Calculated properties

1. Gd:ZrO2 in the antipolar Pbca phase, 12.5 cation% Gd, with compensating V_O on 3.12% of O sites, 0% biaxial strain relative to the polar phase's (111) plane, lowest-energy orientation for this phase, one Zr28Gd4O62 SQS cell: LDA (remark: not checked against measurements; a more distorted form of the stress-free polar phase is lower) ΔE vs. polar Pca21 film -19.6 meV per formula unit
2. polar orthorhombic (Pca21) Hf0.5Zr0.5O2 with Lu on 6.25% of the cation sites and compensating vacancies on 1.56% of the O sites, 0% biaxial strain relative to the polar phase's (001) plane, lowest-energy orientation for this phase, one Hf15Zr15Lu2O63 SQS cell: HSE06 on r2SCAN+rVV10 geometries (remark: not checked against measurements) ΔE vs. polar Pca21 film 0.0 meV per formula unit
3. polar orthorhombic (Pca21) Hf0.5Zr0.5O2 with Er on 6.25% of the cation sites and compensating vacancies on 1.56% of the O sites, clamped to the polar phase's (001) plane at 0% biaxial strain, in its own lowest orientation, one quasi-random Hf15Zr15Er2O63 cell: r2SCAN (remark: not checked against measurements) ΔE vs. polar Pca21 film 0.0 meV per formula unit
4. (La, Nb):HfO2, antipolar orthorhombic Pbca, La/(all cations) = 6.25%, Nb/(all cations) = 6.25%, +2% biaxial strain relative to the polar phase's (001) plane, lowest-energy orientation for this phase, one Hf28La2Nb2O64 SQS cell: LDA (remark: not checked against measurements) ΔE vs. polar Pca21 film -21.5 meV per formula unit
5. Y:ZrO2 in the antipolar Pbca phase, 12.5 cation% Y, with compensating V_O on 3.12% of O sites, 0% biaxial strain relative to the polar phase's (111) plane, lowest-energy orientation for this phase, one Zr28Y4O62 SQS cell: LDA (remark: not checked against measurements; a more distorted form of the stress-free polar phase is lower) ΔE vs. polar Pca21 film -21.4 meV per formula unit
6. cerium-doped Hf0.5Zr0.5O2, antipolar orthorhombic phase (Pbca), dopant concentration 12.5% of cation sites, -2% biaxial strain relative to the polar phase's (001) plane, lowest-energy orientation for this phase, one Hf14Zr14Ce4O64 SQS cell: HSE06 on r2SCAN+rVV10 geometries (remark: not checked against measurements) ΔE vs. polar Pca21 film -31.6 meV per formula unit
7. lutetium-doped tetragonal HfO2 (space group P42/nmc) with Lu on 6.25% of its cation sites and compensating vacancies on 1.56% of its O sites, +2% biaxial strain relative to the polar phase's (111) plane, lowest-energy orientation for this phase, one Hf30Lu2O63 SQS cell: r2SCAN+rVV10 (remark: this method missed its lab check; the tetragonal cell is distorted, and is tetragonal only on average) ΔE vs. polar Pca21 film 19.3 meV per formula unit
8. polar orthorhombic (Pca21) ZrO2 with Lu on 6.25% of the cation sites and compensating vacancies on 1.56% of the O sites, clamped to the polar phase's (111) plane at 0% biaxial strain, in its own lowest orientation, one quasi-random Zr30Lu2O63 cell: LDA (remark: not checked against measurements) ΔE vs. polar Pca21 film 0.0 meV per formula unit
9. Be:Hf0.5Zr0.5O2 in the antipolar Pbca phase, 3.12 cation% Be, with compensating V_O on 1.56% of O sites, +2% biaxial strain relative to the polar phase's (001) plane, lowest-energy orientation for this phase, one Zr16Hf15BeO63 SQS cell: PBEsol (remark: not checked against measurements) ΔE vs. polar Pca21 film -19.4 meV per formula unit
10. Y:HfO2 in the antipolar Pbca phase, 6.25 cation% Y, with compensating V_O on 1.56% of O sites, +1% biaxial strain relative to the polar phase's (111) plane, lowest-energy orientation for this phase, one Hf30Y2O63 SQS cell: PBEsol (remark: not checked against measurements) ΔE vs. polar Pca21 film -9.1 meV per formula unit
11. monoclinic (P21/c) Hf0.5Zr0.5O2 with Sr on 6.25% of the cation sites and compensating vacancies on 3.12% of the O sites, clamped to the polar phase's (001) plane at 0% biaxial strain, in its own lowest orientation, one quasi-random Hf15Zr15Sr2O62 cell: HSE06 on r2SCAN+rVV10 geometries (remark: not checked against measurements) ΔE vs. polar Pca21 film -31.4 meV per formula unit
12. P21/c ZrO2, lattice-matched to the polar phase's (101) plane under +3% biaxial strain, in its own preferred orientation by energy: r2SCAN+rVV10 (remark: not checked against measurements) ΔE vs. polar Pca21 film -53.5 meV per formula unit
13. polar orthorhombic (Pca21) ZrO2 with In on 6.25% of the cation sites and compensating vacancies on 1.56% of the O sites, clamped to the polar phase's (001) plane at 0% biaxial strain, in its own lowest orientation, one quasi-random Zr30In2O63 cell: r2SCAN+rVV10 (remark: not checked against measurements) ΔE vs. polar Pca21 film 0.0 meV per formula unit
14. Ca:ZrO2 in the antipolar Pbca phase, 6.25 cation% Ca, with compensating V_O on 3.12% of O sites, +2% biaxial strain relative to the polar phase's (001) plane, lowest-energy orientation for this phase, one Zr30Ca2O62 SQS cell: r2SCAN+rVV10 (remark: not checked against measurements; the polar phase is strongly distorted) ΔE vs. polar Pca21 film -35.8 meV per formula unit
15. polar orthorhombic (Pca21) ZrO2 with N on 3.12% of the anion sites and compensating vacancies on 1.56% of the O sites, clamped to the polar phase's (001) plane at +2% biaxial strain, in its own lowest orientation, Zr32O61N2 cell: r2SCAN+rVV10 (remark: not checked against measurements) ΔE vs. polar Pca21 film -15.1 meV per formula unit
16. polar orthorhombic (Pca21) ZrO2 with La on 6.25% of the cation sites and compensating vacancies on 1.56% of the O sites, 0% biaxial strain relative to the polar phase's (001) plane, lowest-energy orientation for this phase, one Zr30La2O63 SQS cell: PBEsol (remark: not checked against measurements) ΔE vs. polar Pca21 film 0.0 meV per formula unit
17. La-doped orthorhombic Pbcn HfO2 with 6.25% of cation sites doped and charge-compensating O vacancies on 1.56% of O sites, -1% biaxial strain relative to the polar phase's (001) plane, lowest-energy orientation for this phase, one Hf30La2O63 SQS cell: r2SCAN+rVV10 (remark: not checked against measurements) ΔE vs. polar Pca21 film 68.0 meV per formula unit
18. P21/c Hf0.5Zr0.5O2, 0% biaxial strain relative to the polar phase's (011) plane, lowest-energy orientation for this phase, one Hf16Zr16O64 SQS cell: HSE06 on r2SCAN+rVV10 geometries (remark: not checked against measurements) ΔE vs. polar Pca21 film 31.5 meV per formula unit
19. polar orthorhombic (Pca21) HfO2 with Er on 6.25% of the cation sites and compensating vacancies on 1.56% of the O sites, 0% biaxial strain relative to the polar phase's (111) plane, lowest-energy orientation for this phase, one Hf30Er2O63 SQS cell: PBEsol (remark: not checked against measurements) ΔE vs. polar Pca21 film 0.0 meV per formula unit
20. (Y, Ta):Hf0.5Zr0.5O2, antipolar orthorhombic Pbca, Y/(all cations) = 6.25%, Ta/(all cations) = 6.25%, +2% biaxial strain relative to the polar phase's (001) plane, lowest-energy orientation for this phase, one Hf14Zr14Y2Ta2O64 SQS cell: r2SCAN+rVV10 (remark: not checked against measurements) ΔE vs. polar Pca21 film -21.3 meV per formula unit
21. antipolar orthorhombic (Pbca) Hf0.5Zr0.5O2 with Ba on 3.12% of the cation sites and compensating vacancies on 1.56% of the O sites, clamped to the polar phase's (111) plane at -3% biaxial strain, in its own lowest orientation, one quasi-random Zr16Hf15BaO63 cell: LDA (remark: not checked against measurements) ΔE vs. polar Pca21 film -35.0 meV per formula unit
22. Mg:HfO2 in the antipolar Pbca phase, 3.12 cation% Mg, with compensating V_O on 1.56% of O sites, +2% biaxial strain relative to the polar phase's (001) plane, lowest-energy orientation for this phase, one Hf31MgO63 SQS cell: r2SCAN (remark: not checked against measurements) ΔE vs. polar Pca21 film -20.5 meV per formula unit
23. vacancy-compensated N-doped HfO2 (monoclinic, P21/c) with 3.12% N on anion sites and 1.56% vacancies on O sites, epitaxially constrained to the polar phase's -2% biaxially strained (001) plane, in its own most stable orientation, Hf32O61N2 cell: HSE06 on r2SCAN+rVV10 geometries (remark: not checked against measurements) ΔE vs. polar Pca21 film -60.9 meV per formula unit
24. non-polar orthorhombic (Pbcn) HfO2 with Gd on 6.25% of the cation sites and compensating vacancies on 1.56% of the O sites, clamped to the polar phase's (001) plane at -2% biaxial strain, in its own lowest orientation, one quasi-random Hf30Gd2O63 cell: PBEsol (remark: not checked against measurements) ΔE vs. polar Pca21 film 51.0 meV per formula unit
25. antipolar orthorhombic (Pbca) Hf0.5Zr0.5O2 with Sr on 3.12% of the cation sites and compensating vacancies on 1.56% of the O sites, clamped to the polar phase's (111) plane at -2% biaxial strain, in its own lowest orientation, one quasi-random Zr16Hf15SrO63 cell: PBEsol (remark: not checked against measurements) ΔE vs. polar Pca21 film -21.3 meV per formula unit
26. monoclinic (P21/c) ZrO2 with Sc on 12.5% of the cation sites and compensating vacancies on 3.12% of the O sites, clamped to the polar phase's (001) plane at +2% biaxial strain, in its own lowest orientation, one quasi-random Zr28Sc4O62 cell: HSE06 on r2SCAN+rVV10 geometries (remark: not checked against measurements; the polar phase is strongly distorted) ΔE vs. polar Pca21 film -91.2 meV per formula unit
27. Sn:Hf0.5Zr0.5O2 in the non-polar Pbcn phase, 6.25% Sn on cation sites, 0% biaxial strain relative to the polar phase's (001) plane, lowest-energy orientation for this phase, one Hf15Zr15Sn2O64 SQS cell: r2SCAN (remark: not checked against measurements) ΔE vs. polar Pca21 film 41.7 meV per formula unit
28. Mg:ZrO2 in the antipolar Pbca phase, 6.25 cation% Mg, with compensating V_O on 3.12% of O sites, 0% biaxial strain relative to the polar phase's (111) plane, lowest-energy orientation for this phase, one Zr30Mg2O62 SQS cell: r2SCAN+rVV10 (remark: not checked against measurements) ΔE vs. polar Pca21 film -6.6 meV per formula unit
29. polar orthorhombic (Pca21) ZrO2 with Er on 6.25% of the cation sites and compensating vacancies on 1.56% of the O sites, -2% biaxial strain relative to the polar phase's (111) plane, lowest-energy orientation for this phase, one Zr30Er2O63 SQS cell: PBEsol (remark: not checked against measurements) ΔE vs. polar Pca21 film -0.7 meV per formula unit
30. Be:HfO2 in the antipolar Pbca phase, 3.12 cation% Be, with compensating V_O on 1.56% of O sites, 0% biaxial strain relative to the polar phase's (001) plane, lowest-energy orientation for this phase, one Hf31BeO63 SQS cell: LDA (remark: not checked against measurements) ΔE vs. polar Pca21 film -12.5 meV per formula unit
31. Gd-substituted m-phase HfO2 (P21/c) with a Gd cation fraction of 12.5% and a compensating O-vacancy fraction of 3.12%, 0% biaxial strain relative to the polar phase's (001) plane, lowest-energy orientation for this phase, one Hf28Gd4O62 SQS cell: r2SCAN (remark: not checked against measurements) ΔE vs. polar Pca21 film -22.4 meV per formula unit
32. monoclinic (P21/c) ZrO2 with Ga on 6.25% of the cation sites and compensating vacancies on 1.56% of the O sites, clamped to the polar phase's (001) plane at -3% biaxial strain, in its own lowest orientation, one quasi-random Zr30Ga2O63 cell: r2SCAN+rVV10 (remark: not checked against measurements) ΔE vs. polar Pca21 film -25.0 meV per formula unit